[PET-OMat-S (machine-learned potential)] (101)-oriented tetragonal Zn2AgHf2 surface (P4/mbm), slab thickness = 10.2 Å: surface energy = 1.7 J m⁻²
[PET-MAD-S 1.6 (machine-learned potential)] Tl2Pb2Se3 (C2/m), (110) surface, 12.4 Å film: surface energy = 0.3 J m⁻²
[r2SCAN] (010)-oriented orthorhombic triiron boride surface (Pnma), slab thickness = 9.8 Å (remark: doubtful): surface energy = 3.0 J m⁻²
[PBEsol] (001)-oriented orthorhombic Co7Ti2 surface (Fmmm), slab thickness = 5.8 Å (remark: doubtful): surface energy = 2.7 J m⁻²
[r2SCAN] (11-20)-oriented rhombohedral Al2InB2As5 surface (R3m), slab thickness = 5.7 Å: surface energy = 0.4 J m⁻²
[LDA] (001)-oriented tetragonal MoW2 surface (I4/mmm), slab thickness = 9.4 Å (remark: doubtful: it includes the strain energy of another functional's geometry): surface energy = 4.4 J m⁻²
[r2SCAN] (110)-oriented cubic AlMn2W surface (Fm-3m), slab thickness = 6.2 Å (remark: doubtful: it includes the strain energy of another functional's geometry): surface energy = 2.0 J m⁻²
[r2SCAN] (110)-oriented tetragonal PdCoTiZr surface (P4mm), slab thickness = 6.3 Å: surface energy = 1.7 J m⁻²
[PBEsol] (11-20)-oriented rhombohedral zinc metasilicate surface (R3m), slab thickness = 7.8 Å: surface energy = 0.0 J m⁻²
[mBEEF] Hf6In5Sb (Cmmm), (010) surface, 13.2 Å film (remark: doubtful: it includes the strain energy of another functional's geometry): surface energy = 1.3 J m⁻²
[PET-OMat-S (machine-learned potential)] (100)-oriented monoclinic Rb5Cl4I surface (C2/m), slab thickness = 13.7 Å: surface energy = 0.2 J m⁻²
[r2SCAN] (100)-oriented orthorhombic barium sulphate surface (Pnma), slab thickness = 4.4 Å: surface energy = 0.5 J m⁻²
[r2SCAN] (010)-oriented monoclinic strontium tellurate surface (P2/c), slab thickness = 18.1 Å: surface energy = 0.5 J m⁻²
[PET-OMAD-S (machine-learned potential)] (100)-oriented monoclinic SnAgPd4 surface (C2/m), slab thickness = 12.6 Å: surface energy = 1.6 J m⁻²
[HSE12s] (100)-oriented tetragonal BiSrBaF2 surface (I4mm), slab thickness = 8.2 Å (remark: doubtful: it includes the strain energy of another functional's geometry): surface energy = 0.6 J m⁻²
[PET-OMat-S (machine-learned potential)] (001)-oriented orthorhombic In2MgSr8 surface (Immm), slab thickness = 16.1 Å: surface energy = 0.4 J m⁻²
[PBEsol] (100)-oriented tetragonal PtWNb6 surface (I4/mmm), slab thickness = 4.6 Å: surface energy = 2.5 J m⁻²
[HISS] CdSe (Pmmn), (100) surface, 10.8 Å film (remark: doubtful: it includes the strain energy of another functional's geometry): surface energy = 0.3 J m⁻²
[HSE12s] La4InGa3 (R-3m), (11-20) surface, 13.3 Å film (remark: doubtful: it includes the strain energy of another functional's geometry): surface energy = 0.9 J m⁻²
[PET-OMat-S (machine-learned potential)] Mn3N (P-6m2), (11-20) surface, 3.8 Å film: surface energy = 2.8 J m⁻²
[WC] (010)-oriented monoclinic BaSI surface (C2/m), slab thickness = 6.4 Å (remark: doubtful: it includes the strain energy of another functional's geometry): surface energy = 0.2 J m⁻²
[r2SCAN+SOC] (101)-oriented tetragonal CaBa8 surface (I4/mmm), slab thickness = 11.2 Å (remark: doubtful: it includes the strain energy of another functional's geometry): surface energy = 0.4 J m⁻²
[r2SCAN+SOC] (110)-oriented tetragonal RhMo2V3 surface (P4/mmm), slab thickness = 6.4 Å (remark: doubtful: it includes the strain energy of another functional's geometry): surface energy = 2.8 J m⁻²
[PET-OMat-S (machine-learned potential)] (11-20)-oriented trigonal Cu2UP2 surface (P-3m1), slab thickness = 3.8 Å: surface energy = 1.1 J m⁻²